[GGA-PBE] Li2HgGeO4 [C2221] (remark: doubtful): direction-averaged hole mass m_h (harmonic mean) = 2.039 m_0
[MS2] TaNbS₅ [#31]: direction-averaged hole mass m_h (harmonic mean) = 1.019 m_0
[GGA-PBEsol] ordered Sc₀.₅In₀.₅N [#166]: direction-averaged hole mass m_h (harmonic mean) = 0.402 m_0, Hill-averaged shear modulus G_H = 110.2 GPa, E_Hill = 278.5 GPa, stiffness matrix element C11 = 384.6 GPa, stiffness matrix element C12 = 114.1 GPa
[DFT-LDA] CaPbTe₂ [#123], +2.4% biaxial strain in the (001) plane: direction-averaged hole mass m_h (harmonic mean) = 0.151 m_0, E_strained − E_unstrained = 13.16 meV atom⁻¹, average of the two in-plane principal stresses (tension taken as positive) = 2.657 GPa